Calculations on GaYP2 [P3m1] with PBE (remark: without LO-TO splitting) yield a highest-frequency Γ mode without LO–TO splitting of 330 cm⁻¹. Calculations on tetragonal Nb₂RuCu intermetallic [P4mm, tetragonal] with PBEsol (remark: without LO-TO splitting) yield a highest-frequency Γ mode without LO–TO splitting of 237 cm⁻¹. Calculations on hexagonal hafnium tantalum nitride HfTaN₂ [P-6m2, hexagonal] (under uniaxial strain of +1% in the [0001] direction) with PET-OMAD-S (machine-learned potential) (remark: without LO-TO splitting) yield a highest-frequency Γ mode without LO–TO splitting of 638 cm⁻¹. Calculations on GaAlSb2 [R3m] with PBEsol (remark: without LO-TO splitting) yield a highest-frequency Γ mode without LO–TO splitting of 317 cm⁻¹. Calculations on a 2D slab of platinum selenide PtSe₂ (both in-plane lattice constants changed by -1%) with PBE (remark: without LO-TO splitting) yield a highest-frequency Γ mode without LO–TO splitting of 224 cm⁻¹. Calculations on trigonal Al2 B1 In1 P4 [P3m1, trigonal] (uniaxial strain ∥ [0001]: +1.5%, transverse dimensions constant) with PET-OMAD-S (machine-learned potential) (remark: without LO-TO splitting) yield a highest-frequency Γ mode without LO–TO splitting of 659 cm⁻¹. Calculations on hexagonal ordered Hf₀.₅Zr₀.₅Ni₃ [P-6m2, hexagonal] with PET-OMat-S (machine-learned potential) (remark: without LO-TO splitting) yield a highest-frequency Γ mode without LO–TO splitting of 250 cm⁻¹. Calculations on orthorhombic ordered Sn₀.₅Ge₀.₅O₂ [Cmmm, orthorhombic] (biaxially strained by +2% in the (001) plane) with SevenNet-l3i5 (machine-learned potential) (remark: without LO-TO splitting) yield a highest-frequency Γ mode without LO–TO splitting of 721 cm⁻¹. With PBE, we obtain for orthorhombic tungsten ruthenium iridium oxide WRuIr₂O₈ [Cmmm, orthorhombic] (remark: without LO-TO splitting) a highest-frequency Γ mode without LO–TO splitting of 755 cm⁻¹. As measured, unstrained AlP (sphalerite, F-43m) has a zone-centre TO phonon of 439 cm⁻¹ (298 K). With PBEsol, we obtain for zinc-blende AlP [F-43m] (-4.5% uniaxial strain along [110]) (remark: without LO-TO splitting) a highest-frequency Γ mode without LO–TO splitting of 453 cm⁻¹. With LDA, we obtain for trigonal Al3 As1 Sb2 [P3m1, trigonal] (biaxially strained by +1.5% in the (11-20) plane) (remark: without LO-TO splitting) a highest-frequency Γ mode without LO–TO splitting of 352 cm⁻¹. With SevenNet-l3i5 (machine-learned potential), we obtain for cubic cesium holmium bromide Cs₃HoBr₆ [Fm-3m, cubic] (remark: without LO-TO splitting) a highest-frequency Γ mode without LO–TO splitting of 167 cm⁻¹.